Calculations on a vacuum-separated HfO₂ (1̄11) slab containing 6 cation layers and constructed from the monoclinic structure (space group P21/c) (adsorbate-free, 1 Ba substituted for Hf and 1 O removed per 44 Å² cell, Ba one cation layer below the outermost) with LDA on r2SCAN+rVV10 geometries (remark: the same calculation in r2SCAN+rVV10 missed its lab check) yield a segregation energy from the film's middle (negative if favorable) of -0.460 eV per Ba.